Computed values

Task: estimate the PBE result for LuSbO3 (space group R-3, No. 148).
Answer: heat of formation -2.4 eV per atom

Task: estimate the r²SCAN result for EuIrCu (space group Imma).
Answer: heat of formation -0.4 eV per atom

Q: What does r²SCAN give for WC-type MoN (space group P-6m2, No. 187)?
A: The heat of formation is -0.4 eV per atom.
In the lab, MoN (phase not stated) shows a formation enthalpy of -70 kJ/mol.

Task: estimate the r²SCAN result for Pd2KP2 (space group I4/mmm, No. 139).
Answer: heat of formation -0.5 eV per atom

Task: estimate the r²SCAN result for NbNiSr2O6 (space group I4/mmm, No. 139).
Answer: heat of formation -2.7 eV per atom

Q: What does r2SCAN+rVV10 give for BaFeCu5P2 (space group P4/mmm)?
A: The heat of formation is -0.4 eV per atom.

Q: What does r2SCAN+D4 give for Ra2P2PoS5 (space group P-1, No. 2)?
A: The heat of formation is -1.2 eV per atom.

Q: What does r²SCAN give for AlInCs2H6 (space group Fm-3m, No. 225)?
A: The heat of formation is -0.2 eV per atom.

Task: estimate the HSE06 result for tetragonal SnPbF4.
Answer: heat of formation -2.3 eV per atom

Task: estimate the r2SCAN+rVV10 result for LaO2H (space group I4/mcm, No. 140).
Answer: heat of formation -2.6 eV per atom

Q: What does r2SCAN+rVV10 give for Bi2Pb5O8 (space group P1, No. 1)?
A: The heat of formation is -1.2 eV per atom.

Task: estimate the PBE result for TaO (space group Pm-3m, No. 221) (ISPIN = 1).
Answer: heat of formation -2.0 eV per atom

Task: estimate the r2SCAN+rVV10 result for PdCuBa2O4 (space group Amm2, No. 38).
Answer: heat of formation -1.9 eV per atom

Q: What does r²SCAN give for Ce2SeF4 (space group R-3m)?
A: The heat of formation is -3.9 eV per atom.

Task: estimate the PBE result for LaMgIr2Si (space group P4/nmm).
Answer: heat of formation -0.7 eV per atom

Q: What does r²SCAN give for SnPbS3 (space group P21/m, No. 11)?
A: The heat of formation is -0.5 eV per atom.